Simulation summary

polar orthorhombic (space group No. 29) Hf₀.₅Zr₀.₅O₂ co-substituted with Gd (6.25% of cation sites) and Ge (3.12% of cation sites) plus compensating O-site vacancies (1.56% of O sites), cell and ions relaxed to zero stress, single Zr₁₅Hf₁₄Gd₂GeO₆₃ SQS cell by LDA (remark: not checked against measurements) → mean optical dielectric constant 5.25
monoclinic HfO₂ (P21/c) alloyed with Sc and P at 6.25% and 6.25% of the metal sites, respectively, cell and ions relaxed to zero stress, single Hf₂₈Sc₂P₂O₆₄ SQS cell by HSE06 (remark: not checked against measurements) → mean optical dielectric constant 4.12
Ge/Sn co-substituted Pca2₁ ZrO₂ (Ge on 6.25% of cation sites, Sn on 6.25% of cation sites), cell and ions relaxed to zero stress, single Zr₂₈Ge₂Sn₂O₆₄ SQS cell by PBEsol (remark: not checked against measurements) → mean optical dielectric constant 5.41
monoclinic Hf₀.₅Zr₀.₅O₂ (P21/c) alloyed with Ca and Ta at 6.25% and 12.5% of the metal sites, respectively, cell and ions relaxed to zero stress, single Hf₁₃Zr₁₃Ta₄Ca₂O₆₄ SQS cell by r2SCAN (remark: not checked against measurements) → mean optical dielectric constant 4.73
polar orthorhombic Hf₀.₅Zr₀.₅O₂ (space group Pca2_1) with 6.25% of the cations replaced by Y and 3.12% of the anions replaced by Cl, cell and ions relaxed to zero stress, single Hf₁₅Zr₁₅Y₂O₆₂Cl₂ SQS cell by PBEsol (remark: not checked against measurements) → mean optical dielectric constant 5.33
HfO₂:Li (Pca2₁, 6.25% cation-site substitution, 4.69% of O sites vacant for charge balance), cell and ions relaxed to zero stress, single Hf₃₀Li₂O₆₁ SQS cell by PBEsol (remark: not checked against measurements) → mean optical dielectric constant 4.92
Hf₀.₇₅Zr₀.₂₅O₂:Ca (Pca2₁, 6.25% cation-site substitution, 3.12% of O sites vacant for charge balance), cell and ions relaxed to zero stress, single Hf₂₃Zr₇Ca₂O₆₂ SQS cell by r2SCAN+rVV10 (remark: not checked against measurements) → mean optical dielectric constant 4.68
polar orthorhombic (Pca21) ZrO2 with Y on 3.12% of the cation sites and H on 1.56% of the anion sites, stress-free, one quasi-random Zr31YO63H cell by r2SCAN+rVV10 (remark: not checked against measurements) → mean optical dielectric constant 5.04
cation–anion co-doped tetragonal Hf₀.₅Zr₀.₅O₂ (P42/nmc) with Sc on 3.12% of cation sites and F on 1.56% of anion sites, cell and ions relaxed to zero stress, single Zr₁₆Hf₁₅ScO₆₃F SQS cell by r2SCAN+rVV10 (remark: not checked against measurements) → mean optical dielectric constant 4.90
Y/V co-substituted Pca2₁ HfO₂ (Y on 6.25% of cation sites, V on 6.25% of cation sites), cell and ions relaxed to zero stress, single Hf₂₈Y₂V₂O₆₄ SQS cell by r2SCAN (remark: not checked against measurements) → mean optical dielectric constant 4.87
monoclinic HfO₂ (P21/c) alloyed with Mg and Nb at 3.12% and 6.25% of the metal sites, respectively, cell and ions relaxed to zero stress, single Hf₂₉Nb₂MgO₆₄ SQS cell by HSE06 (remark: not checked against measurements) → mean optical dielectric constant 4.33
monoclinic (P21/c) HfO2 with Sr on 3.12% of the cation sites and Mo on 3.12% of the cation sites, stress-free, one quasi-random Hf30SrMoO64 cell by r2SCAN+rVV10 (remark: not checked against measurements) → mean optical dielectric constant 4.72